First-principles data

AuCs5O2Te (No. 123) by GGA-PBEsol -> formation energy from the elements -1.07 eV atom⁻¹